Calculated properties

According to DD-RSH-CAM, SnGeO₂ (Pc) (-0.5% biaxial strain in the (010) plane) has an onset of strong absorption (10 per μm) of 3.924 eV, a reflectance at 589 nm of 17.63 %, a refractive index at 589 nm of 2.448, an extinction coefficient at 589 nm of 0.000, a refractive index at 193 nm of 1.721 and an extinction coefficient at 193 nm of 1.225.
At the HSE06 level, KTlBa₂Br₆ (R3) shows an onset of strong absorption (10 per μm) of 5.418 eV, a reflectance at 589 nm of 7.071 %, a refractive index at 589 nm of 1.724, an extinction coefficient at 589 nm of 0.000, a refractive index at 193 nm of 2.275 and an extinction coefficient at 193 nm of 0.724.
According to TASK, Al2GeS (I-42d) has an onset of strong absorption (10 per μm) of 3.160 eV, a reflectance at 589 nm of 24.46 %, a refractive index at 589 nm of 2.957, an extinction coefficient at 589 nm of 0.000, a refractive index at 193 nm of 1.918 and an extinction coefficient at 193 nm of 2.231.
According to r²SCAN, YLuC₃N₆ (Cm) has an onset of strong absorption (10 per μm) of 4.176 eV, a reflectance at 589 nm of 14.88 %, a refractive index at 589 nm of 2.256, an extinction coefficient at 589 nm of 0.000, a refractive index at 193 nm of 2.338 and an extinction coefficient at 193 nm of 1.440.
At the PBEsol level, SrMg₃Ge₈O₂₀ (Pm) shows an onset of strong absorption (10 per μm) of 4.261 eV, a reflectance at 589 nm of 11.98 %, a refractive index at 589 nm of 2.059, an extinction coefficient at 589 nm of 0.000, a refractive index at 193 nm of 2.198 and an extinction coefficient at 193 nm of 0.588.
According to HLE17, NaGaTe₂ (P-4m2) (-1% biaxial strain in the (001) plane) has an onset of strong absorption (10 per μm) of 2.701 eV, a reflectance at 589 nm of 20.65 %, a refractive index at 589 nm of 2.661, an extinction coefficient at 589 nm of 0.105, a refractive index at 193 nm of 2.243 and an extinction coefficient at 193 nm of 1.520.
At the PBEsol level, Pb2ZnGe2O7 (P-421m) (at 9 GPa) shows an onset of strong absorption (10 per μm) of 3.564 eV, a reflectance at 589 nm of 16.05 %, a refractive index at 589 nm of 2.337, an extinction coefficient at 589 nm of 0.004, a refractive index at 193 nm of 2.216 and an extinction coefficient at 193 nm of 1.129.
At the HLE17 level, chalcopyrite CdGeP2 (I-42d) shows an onset of strong absorption (10 per μm) of 2.114 eV, a reflectance at 589 nm of 36.40 %, a refractive index at 589 nm of 3.990, an extinction coefficient at 589 nm of 0.443, a refractive index at 193 nm of 1.645 and an extinction coefficient at 193 nm of 2.321. Measurements on CdGeP2 (I-42d) find a refractive index of 3.15 (chalcopyrite, at 10600 nm).
According to evGW0@r2SCAN, W₃MoO₁₂ (I4mm) (+1.2% uniaxial strain along [100]) has an onset of strong absorption (10 per μm) of 2.329 eV, a reflectance at 589 nm of 24.40 %, a refractive index at 589 nm of 2.950, a refractive index at 193 nm of 1.196 and an extinction coefficient at 193 nm of 1.290.
At the B3PW91 level, BeHg₃SeTe₃ (Amm2) (at 3 GPa) shows an onset of strong absorption (10 per μm) of 2.452 eV, a reflectance at 589 nm of 28.28 %, a refractive index at 589 nm of 3.230, an extinction coefficient at 589 nm of 0.348, a refractive index at 193 nm of 2.078 and an extinction coefficient at 193 nm of 1.992.
According to evGW0@PBEsol, Mg₂Zn₂SeTe₃ (P-4m2) has an onset of strong absorption (10 per μm) of 3.512 eV, a reflectance at 589 nm of 18.92 %, a refractive index at 589 nm of 2.539, an extinction coefficient at 589 nm of 0.000, a refractive index at 193 nm of 2.179 and an extinction coefficient at 193 nm of 2.232.
At the HSE06 level, Na₃SF (Pm-3m) shows an onset of strong absorption (10 per μm) of 4.500 eV, a reflectance at 589 nm of 8.096 %, a refractive index at 589 nm of 1.795, an extinction coefficient at 589 nm of 0.000, a refractive index at 193 nm of 2.094 and an extinction coefficient at 193 nm of 0.558.
At the MS0 level, In₃GaAl₂Sb₅P (Cm) shows an onset of strong absorption (10 per μm) of 1.661 eV, a reflectance at 589 nm of 42.64 %, a refractive index at 589 nm of 4.319, an extinction coefficient at 589 nm of 1.351, a refractive index at 193 nm of 0.831 and an extinction coefficient at 193 nm of 2.235.
At the HSE12 level, BaGeAs2O8 (C2/m) (-1.6% biaxial strain in the (001) plane) shows an onset of strong absorption (10 per μm) of 7.025 eV, a reflectance at 589 nm of 7.106 %, a refractive index at 589 nm of 1.727, an extinction coefficient at 589 nm of 0.000, a refractive index at 193 nm of 1.997 and an extinction coefficient at 193 nm of 0.050.
According to PBEsol, K2PdS2 (Cmc21) has an onset of strong absorption (10 per μm) of 2.150 eV, a reflectance at 589 nm of 29.42 %, a refractive index at 589 nm of 3.318, an extinction coefficient at 589 nm of 0.397, a refractive index at 193 nm of 1.612 and an extinction coefficient at 193 nm of 1.015.
According to r²SCAN, zinc metasilicate (ZnSiO₃) (Cmcm) has an onset of strong absorption (10 per μm) of 5.404 eV, a reflectance at 589 nm of 10.20 %, a refractive index at 589 nm of 1.938, an extinction coefficient at 589 nm of 0.000, a refractive index at 193 nm of 2.178 and an extinction coefficient at 193 nm of 0.337. In the lab, ZnSiO3 (amorphous) shows a refractive index of 1.65 (at 589 nm).